Simulation summary

Compound & System & Theory & Remark & Nuclear quadrupole coupling constant C_Q of ⁶⁷Zn [MHz] \\
\hline
a-GaZnO (Ga:Zn = 1:2) & Zn atom (bonded to 4 O at 1.91 to 2.04 Å), defect-free, melt-quenched sample 3 & LAK on r2SCAN geometries & such values missed their lab check; a learned potential made the glass & 16.2 \\